Computed values

Calculations on LiAgCrO4 (I-4) with DFT-HSE06 yield a conduction-band effective mass of 2.05 m₀.

With DFT-PBEsol, we obtain for BiNaS₂ (R3̄m) (fixed AgBiS₂ cell) a conduction-band effective mass of 0.24 m₀.

With r2SCAN+rVV10, we obtain for Hf₃O₁₈Ti₃Y₄ (Cm) (remark: doubtful) a conduction-band effective mass of 1.25 m₀.

Calculations on Ca₂O₄Sn (I4/mmm) with MGGAC yield a conduction-band effective mass of 0.38 m₀.

With r2SCAN+D3(BJ), we obtain for C₁₂F₈N₄S₂ (C2/m) (remark: doubtful) a conduction-band effective mass of 2.02 m₀.

Calculations on SbGaO3 (Pnma) (on the lattice of SbInO3) with DFT-r2SCAN yield a conduction-band effective mass of 1.10 m₀.

With DFT-PBEsol, we obtain for Br₄Rb₂S (I4/mmm) a conduction-band effective mass of 0.64 m₀.

Calculations on Mg₄PbS₃Se₂ (I4mm) with WC yield a conduction-band effective mass of 0.37 m₀.